DFT results

Calculations on a (210)-oriented surface of orthorhombic LuLaO3 with r²SCAN+rVV10 yield a surface energy of 1.61 J/m2. Calculations on a (11-26)-oriented surface of scandium iron boride (Sc3Fe7B2) (R-3m) with r²SCAN yield a surface energy of 2.27 J/m2. With r²SCAN, we obtain for a (331)-oriented surface of half-Heusler BiCuMg a surface energy of 0.75 J/m2. With r²SCAN+D4, we obtain for a (01-15)-oriented surface of rhombohedral GeSe a surface energy of 0.31 J/m2. Calculations on the (112) surface of GdPd2Si2 (I4/mmm) with r²SCAN yield a surface energy of 1.42 J/m2. With PBEsol, we obtain for a (10-13)-oriented surface of V3TiC2As2 (P3m1) a surface energy of 2.04 J/m2. Calculations on a (2-1-12)-oriented surface of cadmium cobalt bromide (Cd2CoBr6) (P-31m) with r²SCAN+rVV10 yield a surface energy of 0.25 J/m2. Calculations on a (10-10)-oriented surface of BiTeCl (P6_3mc) with r²SCAN+rVV10 yield a surface energy of 0.48 J/m2.